Computed values

Tb contact to InAlP₂ (001); r2SCAN with HSE06 band edges (remark: this method failed a lab check: a barrier's change between two contacts on one III–V crystal; this method failed a lab check: a barrier's change between two nitrides or other such compounds on Si or Ge; 4f levels left out); electron barrier 0.82 eV; hole barrier 1.41 eV